Computed values

Q: What does r2SCAN meta-GGA give for ordered Hf<sub>0.25</sub>Zr<sub>0.75</sub>O<sub>2</sub> (P-4m2) (+2.4% strain along [110], no Poisson relaxation)?
A: The mean nearest-neighbour (NN) spacing is 2.080 Å, the shortest Zr–neighbor distance in the first coordination shell is 2.083 Å and the distance from zirconium to the furthest atom in its first coordination sphere is 2.083 Å.

Task: estimate the DFT (PBE) result for ordered In<sub>0.5</sub>Al<sub>0.5</sub>As<sub>0.25</sub>P<sub>0.25</sub>Sb<sub>0.5</sub> (Pmm2) (-4.5% strain along [100], no Poisson relaxation).
Answer: mean nearest-neighbour (NN) spacing 2.539 Å, shortest In–neighbor distance in the first coordination shell 2.595 Å and distance from indium to the furthest atom in its first coordination sphere 2.772 Å

Q: What does DFT (PBEsol) give for ordered Hg<sub>0.5</sub>Zn<sub>0.5</sub>S<sub>0.5</sub>Se<sub>0.5</sub> (P3m1) (at the lattice parameters of CdZnSSe)?
A: The mean nearest-neighbour (NN) spacing is 2.442 Å and the mean Hg-site bond distance (CN = 4) is 2.591 Å.

Q: What does r2SCAN meta-GGA give for stannite copper cadmium tin sulphide (I-42m) (+2.4% biaxial (001) strain at constant perpendicular cell length)?
A: The mean nearest-neighbour (NN) spacing is 2.398 Å, the shortest Sn–neighbor distance in the first coordination shell is 2.463 Å and the distance from tin to the furthest atom in its first coordination sphere is 2.463 Å.

Q: What does DFT (PBEsol) give for BaAlBO3F2 (P-62c) (-1.5% biaxial strain in the (0001) plane, other dimensions held)?
A: The mean nearest-neighbour (NN) spacing is 1.724 Å, the shortest O–neighbor distance in the first coordination shell is 1.373 Å and the distance from oxygen to the furthest atom in its first coordination sphere is 1.373 Å.

Task: estimate the DFT (PBEsol) result for AuHgPbAs2 (Cm) (on the lattice of AuHgPbP2).
Answer: mean nearest-neighbour (NN) spacing 2.589 Å and avg. 1NN shell distance (As site) 2.457 Å

Q: What does DFT (PBEsol) give for rhombohedral germanium(II) telluride (+1.6% biaxial (11-20) strain at constant perpendicular cell length)?
A: The mean nearest-neighbour (NN) spacing is 2.834 Å, the shortest Ge–neighbor distance in the first coordination shell is 2.834 Å and the distance from germanium to the furthest atom in its first coordination sphere is 3.210 Å.

Task: estimate the DFT (PBEsol) result for FePdPt<sub>2</sub> (P4/mmm) (at the lattice parameters of FePdNi<sub>2</sub>).
Answer: mean nearest-neighbour (NN) spacing 2.550 Å and mean Pt-site bond distance (CN = 12) 2.555 Å

Q: What does r2SCAN meta-GGA give for a sheet of SnZnSe2?
A: The mean nearest-neighbour (NN) spacing is 2.526 Å, the geometric thickness (center to center of the outermost atoms) is 3.283 Å, the cell length a is 3.938 Å, the unit-cell edge length b is 10.40 Å and the mean Zn-site bond distance (CN = 3) is 2.489 Å.

Q: What does DFT (PBEsol) give for La<sub>2</sub>IrAuSi<sub>2</sub> (Imm2) (+3% strain along [100], no Poisson relaxation)?
A: The mean nearest-neighbour (NN) spacing is 2.660 Å, the shortest Au–neighbor distance in the first coordination shell is 2.501 Å and the distance from gold to the furthest atom in its first coordination sphere is 2.515 Å.

Task: estimate the DFT (PBEsol) result for ScAlO3 (R3c) (on the lattice of InAlO3).
Answer: mean nearest-neighbour (NN) spacing 1.942 Å and mean Sc-site bond distance (CN = 6) 2.145 Å

Q: What does r2SCAN meta-GGA give for Ba2ZrSnO6 (P4/mmm) (on the lattice of Ba2TiSnO6)?
A: The mean nearest-neighbour (NN) spacing is 2.191 Å and the mean Zr-site bond distance (CN = 6) is 2.042 Å.

Q: What does DFT (PBE) give for HfVSi2 (Cmmm) (on the lattice of TiVSi2)?
A: The mean nearest-neighbour (NN) spacing is 2.492 Å and the mean Hf-site bond distance (CN = 12) is 2.787 Å.

Q: What does DFT (PBE) give for Ca<sub>2</sub>FeSbO<sub>6</sub> (P2<sub>1</sub>/m) (+4.5% biaxial (100) strain at constant perpendicular cell length) (remark: not the ground state)?
A: The mean nearest-neighbour (NN) spacing is 2.123 Å, the shortest Sb–neighbor distance in the first coordination shell is 2.013 Å and the distance from antimony to the furthest atom in its first coordination sphere is 2.117 Å.

Q: What does DFT (PBE) give for ordered Rb<sub>0.5</sub>K<sub>0.5</sub>CdF<sub>3</sub> (Fm-3m) (at the lattice parameters of RbKZn<sub>2</sub>F<sub>6</sub>)?
A: The mean nearest-neighbour (NN) spacing is 2.249 Å and the mean Cd-site bond distance (CN = 6) is 2.077 Å.

Q: What does DFT (PBE) give for cubic BaTiO3 (Pm-3m) (+2.4% biaxial strain in the (111) plane, other dimensions held)?
A: The mean nearest-neighbour (NN) spacing is 2.212 Å, the shortest Ba–neighbor distance in the first coordination shell is 2.872 Å and the distance from barium to the furthest atom in its first coordination sphere is 2.918 Å.

Q: What does DFT (PBE) give for an atomically thin sheet of ordered W<sub>0.5</sub>Mo<sub>0.5</sub>Se<sub>2</sub> (ε<sub>biax</sub> = -1.6% in plane)?
A: The mean nearest-neighbour (NN) spacing is 2.533 Å, the geometric thickness (center to center of the outermost atoms) is 3.387 Å, the shortest Mo–neighbor distance in the first coordination shell is 2.532 Å and the distance from molybdenum to the furthest atom in its first coordination sphere is 2.536 Å.

Task: estimate the DFT (PBE) result for an atomically thin sheet of La<sub>2</sub>O<sub>2</sub>In<sub>2</sub>Se<sub>3</sub>S (at the lattice parameters of La<sub>2</sub>O<sub>2</sub>Bi<sub>2</sub>Se<sub>3</sub>S).
Answer: mean nearest-neighbour (NN) spacing 2.560 Å, geometric thickness (center to center of the outermost atoms) 11.85 Å and avg. 1NN shell distance (In site) 2.836 Å

Q: What does DFT (PBE) give for ZrVSi<sub>2</sub> (Pmmm) (at the lattice parameters of ZrHfSi<sub>2</sub>)?
A: The mean nearest-neighbour (NN) spacing is 2.728 Å and the mean V-site bond distance (CN = 12) is 2.972 Å.

Task: estimate the DFT (PBEsol) result for Sn3Si7 (Imm2) (on the lattice of Ge3Si7).
Answer: mean nearest-neighbour (NN) spacing 2.323 Å and mean Sn-site bond distance (CN = 4) 2.469 Å

Q: What does PBE+D3(BJ) give for BiSe3 (P4/mmm) (on the lattice of AuSe3)?
A: The mean nearest-neighbour (NN) spacing is 2.692 Å and the mean Bi-site bond distance (CN = 6) is 2.820 Å.

Q: What does DFT (PBEsol) give for Ba2Ag2PSb (P-6m2) (on the lattice of Ba2Ag2PAs)?
A: The mean nearest-neighbour (NN) spacing is 2.844 Å and the mean Sb-site bond distance (CN = 3) is 2.598 Å.

Q: What does DFT (PBEsol) give for Ti2PdAu (Pmm2) (+1.5% uniaxial strain along [001], other dimensions held)?
A: The mean nearest-neighbour (NN) spacing is 2.760 Å, the shortest Pd–neighbor distance in the first coordination shell is 2.760 Å and the distance from palladium to the furthest atom in its first coordination sphere is 2.924 Å.

Task: estimate the DFT (PBEsol) result for an atomically thin sheet of PtZrS<sub>4</sub>.
Answer: mean nearest-neighbour (NN) spacing 2.438 Å, geometric thickness (center to center of the outermost atoms) 3.231 Å, cell length a 3.583 Å, unit-cell edge length b 11.80 Å and mean Pt-site bond distance (CN = 6) 2.394 Å